## α-cristobalite SiO2(101) with 4.9 single silanols per nm², C atom (in C7H19HfN2O; bonded to 3 H and C; one of 2 alike) of the adsorbed product of the step O-Hf(NEtMe)3* + MeOH → O-Hf(NEtMe)2(OMe)* + HNEtMe (earlier: Hf(NEtMe)4 binds at O-H and loses NEtMe as HNEtMe), coverage 0.61 per nm²
r²SCAN ΔSCF on r²SCAN+rVV10 geometries results
remark: not checked against measurements; the product may have lower forms
C 1s core-level shift vs. C bound to 3 H and another C in gas-phase TEMAH: -0.46 eV
initial-state part of the C 1s shift (relative to C bonded to 3 H and C in gaseous Hf(NEtMe)4): 0.15 eV
final-state (screening) part of the C 1s shift (relative to C bonded to 3 H and C in gaseous Hf(NEtMe)4): -0.61 eV